DFT results

compound; space group; case; functional; result
AlSeCl; P21/c, No. 14; -; HSE06; calculated E_g 4.91 eV
GdAg2; I4/mmm; U: 5, valence: 3; r²SCAN+U, with Gd³⁺ and U = 5 eV; "position of the highest occupied 4f level (r2SCAN+U) -8.4 eV; position of the lowest unoccupied 4f level (r2SCAN+U) 3.4 eV"